Simulation summary

## monoclinic C11H11ClFeSi (Cc)
r2SCAN+rVV10 results
Fe 3d electron count per atom (filled states): 6.7
occupied Fe 3d band center relative to the valence band maximum: -0.67 eV
Si 3p electron count per atom (filled states): 1.9
C 2p electron count per atom (filled states): 3.2
H 1s electron count per atom (filled states): 0.6
occupied H 1s band center relative to the valence band maximum: -6.48 eV

## monoclinic Ba2Sr5 (C2/c)
r2SCAN meta-GGA results
Ba 5p electron count per atom (filled states): 6.0
Ba 5p-band center vs. EF (occupied states): -14.57 eV

## monoclinic C4H7BF2N2O2 (P21/c)
r2SCAN+rVV10 results
C 2p electron count per atom (filled states): 2.7
occupied C 2p band center relative to the valence band maximum: -5.02 eV
H 1s electron count per atom (filled states): 0.7
occupied H 1s band center relative to the valence band maximum: -4.89 eV
B 2p electron count per atom (filled states): 0.9
occupied B 2p band center relative to the valence band maximum: -6.80 eV

## tetragonal Ba2AgGa3Al4 (P-4m2)
r2SCAN meta-GGA results
Ba 5p electron count per atom (filled states): 5.9
Ba 5p-band center vs. EF (occupied states): -13.42 eV
Ag 4d electron count per atom (filled states): 9.8
Ag 4d-band center vs. EF (occupied states): -5.30 eV
Ga 4s electron count per atom (filled states): 1.1
Ga 4s-band center vs. EF (occupied states): -6.50 eV